Computed values

r²SCAN run on interstitial H near the a-Al2O3/a-SiO2 interface, z = 1.5 Å into a-Al2O3 (z = 0 at interface 1), nearest bonded atoms 1 O at q = +1 and 2 Al at q = -1 (remark: one site in one model; its depth differs with its charge; the same calculation in HSE06 missed its lab check) finished: Et − Ev (+1/-1), a-Al2O3 = 2.92 eV